Computed values

HSE06 run on monoclinic Yb2OS2 (#14) (remark: 4f levels left out) finished: computed smallest direct gap = 3.815 eV
HSE06 run on tetragonal WTa3 (#123), point defect V_{Ta}^{×} (next to 8 Ta), supercell of 32 atoms finished: density of states within about 0.4 eV of the Fermi level = 0.839 states/eV per atom
HSE06 run on Y2Rh3Si (P63/mmc), neutral Rh-on-Y antisite, 36-atom cell, from the pure elements (remark: doubtful: it includes the strain energy of another functional's geometry) finished: formation energy = 1.66 eV
PBEsol run on Ag3O4, (010)-oriented film, ≈9-Å-thick layer finished: work function = 6.14 eV